Computed values

r2SCAN gives an In atom (bonded to 5 O; 3.71 Å from the defect) at an O vacancy holding two H (charge +2; as one H on metal and a hydroxyl; the missing O was bonded to 4 In; nearest metals In at 2.3 Å, In at 2.3 Å, In at 2.3 Å, In at 2.6 Å and Ga at 3.6 Å) in amorphous InGaZnO4 of low density (5.53 g/cm³) (remark: such values missed their lab check, which had only other elements; a learned potential made the glass) a quadrupole coupling constant C_Q of ¹¹⁵In of 225 MHz and a ηQ of 0.51.